First-principles data

Σ5 (310)[001] symmetric tilt GB in CsCl-type RuAl with Sn on Al sites, with 1.18 solute atoms per square nanometre / r2SCAN + Landauer transport (remark: this method missed its lab check on pure metals' clean boundaries; may not be converged) / change in specific resistance relative to the clean grain boundary 0.080 fΩ m² / ASR (area-specific resistance) 2.48 fΩ m² / mean electron reflectance 76.4 % / conductance per area from the Landauer formula 0.3084 ×10¹⁵ S/m²
Cu-decorated Σ5 (210)[001] symmetric tilt GB in face-centred cubic Ir, dopant on Ir site, 6.05 dopant atoms/nm² / PBEsol + spin-orbit coupling + Landauer transport (remark: the same calculation in r2SCAN missed its lab check on pure metals' clean boundaries; may not be converged) / change in specific resistance relative to the clean grain boundary 0.495 fΩ m² / ASR (area-specific resistance) 0.991 fΩ m² / mean electron reflectance 66.0 % / conductance per area from the Landauer formula 0.6656 ×10¹⁵ S/m²